| crystal | case | theory | remark | result |
|---|---|---|---|---|
| amorphous InGaZnO$_4$ quenched at 270 K/ps | Zn atom (bonded to 4 O at 1.90 to 2.00 Å), defect-free, quenched sample 1 | HSE06 on r²SCAN geometries | such values missed their lab check; a learned potential made the glass | quadrupole coupling C_Q of ⁶⁷Zn -22.5 MHz |
| dissociation of adsorbed SiBrCl$_3$ into SiCl$_3$* and Br* on Si-terminated C54 TiSi$_2$(111) | - | RPBE//rev-vdW-DF2 | not checked against measurements | reaction energy (each species adsorbed separately) -0.43 eV |